Calculated properties

We ran PBEsol on Zn6InGa8 (R-3) (remark: doubtful) and found that its DOS near EF (about ±0.4 eV) is 0.361 states/eV per atom.
We ran r²SCAN+SOC on the point defect Bi(Ti) in C54-TiSi2 (sublattice concentration 1/12) and found that its DOS near EF (about ±0.4 eV) is 0.373 states/eV per atom.
When HfCo2Si2 (I4/mmm) is calculated with HSE06, the DOS near EF (about ±0.4 eV) is 0.288 states/eV per atom.
We ran LDA on Pt7Ag (Fm-3m) and found that its DOS near EF (about ±0.4 eV) is 1.201 states/eV per atom.
We ran r²SCAN+rVV10 on the point defect Pb(In) in FeInF3 (Pm-3m) (sublattice concentration 1/8) (remark: doubtful: the cells may be in different spin or electronic states, so their differences needn't come from the stated change) and found that its DOS near EF (about ±0.4 eV) is 0.496 states/eV per atom.
We ran HSE06 on the neutral point defect Co(Ge) in Co6BGe2 (P-62m) (supercell size: 27 atoms) (remark: doubtful: the cells may be in different spin or electronic states, so their differences needn't come from the stated change) and found that its DOS near EF (about ±0.4 eV) is 0.235 states/eV per atom and its spin polarisation near the Fermi level is -36.71 %.
When the point defect Si(Ge) (next to 4 Ir and 5 Ni) in Ni3IrGe2 (Pmc2_1) (sublattice concentration 1/8) is calculated with r2SCAN, the DOS near EF (about ±0.4 eV) is 0.370 states/eV per atom.
When the point defect Mg(Si) in AlCo2Si2 (P-3m1) (with 16.7% magnesium) is calculated with LDA, the DOS near EF (about ±0.4 eV) is 0.551 states/eV per atom.